First-principles data

Ta6Mo5Sb (Immm, orthorhombic) | r²SCAN | real relative permittivity (n² − k²) at 633 nm 4.0 | ε_2 at 633 nm 32
Y2Ti2O5Te2 (I4/mmm, tetragonal) | r2SCAN+rVV10 | real relative permittivity (n² − k²) at 633 nm 8.6 | ε_2 at 633 nm 1.9
Ba7Bi3O2 (I4/mmm) | r2SCAN+rVV10 | real relative permittivity (n² − k²) at 633 nm 10 | ε_2 at 633 nm 4.6
Ti2WGa2 (P4/mbm) | r²SCAN | real relative permittivity (n² − k²) at 633 nm 6.1 | ε_2 at 633 nm 18
ScWMn4 (F-43m) | r²SCAN | real relative permittivity (n² − k²) at 633 nm 4.8 | ε_2 at 633 nm 26
BaSrCu2Sn4 (Amm2, orthorhombic) | r²SCAN | real relative permittivity (n² − k²) at 633 nm 1.8 | ε_2 at 633 nm 16
Ca2Ir2Si (C2/c, monoclinic) | r²SCAN | real relative permittivity (n² − k²) at 633 nm 3.6 | ε_2 at 633 nm 13
Pd8ZnAl2 (C2/m) | r²SCAN | real relative permittivity (n² − k²) at 633 nm -7.7 | ε_2 at 633 nm 17